compound; symmetry; case; method; remark; 295 K Hall concentration (unsigned, from the mean Hall coefficient) [×10²² cm⁻³]; Hall mobility at 295 K divided by the mean free path in nm [cm2/V·s]
InCa₂; Pnma, orthorhombic; r2SCAN structure, axes b < a < c; r2SCAN + SOC + Boltzmann transport with a constant mean free path; the same calculation in r2SCAN missed its lab check; 1.82; 0.751
PtTe; R3̄m, rhombohedral; r2SCAN structure; r2SCAN + Boltzmann transport with a constant mean free path; "this method missed its lab check; without dispersion, so weakly bound layers or chains may lie too far apart"; 3.53; 1.44
LiCaSn; P-6m2; r2SCAN structure; r2SCAN + SOC + Boltzmann transport with a constant mean free path; the same calculation in r2SCAN missed its lab check; 0.406; 4.16
Bi₂Pt₃S₂; I2₁3, cubic; r2SCAN structure; LAK + Boltzmann transport with a constant mean free path; the same calculation in r2SCAN missed its lab check; 4.63; 0.373